Computed values

With r2SCAN, we obtain for Ir8Rh4Co4Al15Ga in R3m a density of states N(E) averaged over approximately EF ± 0.4 eV of 0.358 states/eV per atom.

With r2SCAN+SOC, we obtain for Au_{Ti}^0 (8-fold site) in Ti2Pd2Au2InAl in P-4m2 (32-atom supercell) (remark: doubtful: the average over energy may be far from the value at the Fermi level itself, and can even change the other way) a density of states N(E) averaged over approximately EF ± 0.4 eV of 0.530 states/eV per atom.